Computed values

1. V3WB8 (space group P6/mmm): PBEsol calculated E_gap 0.00 eV
2. Zr5P2Se4 (space group C2/m), substitutional lead on the zirconium site (site 1 of 3), 1 in 15: r2SCAN+D3(BJ) substitution energy 3.47 eV